Simulation summary

compound & symmetry & method & result \\
\hline
ZrHfSn & P4/nmm, #129 & SCAN & density of states within about 0.2 eV of the Fermi level 0.701 states/eV per atom \\
Pb$_{3}$Zn$_{2}$S$_{2}$Te$_{3}$ & Cm, #8 & MACE-MPA-0 (machine-learned potential) & bulk modulus 16 GPa \\